Simulation summary

- Zr₅Ge₃ (space group P6₃/mcm): r²SCAN E_f -0.9 eV atom⁻¹
- TlLaF₄ (space group P4/mmm): r²SCAN E_f -3.6 eV atom⁻¹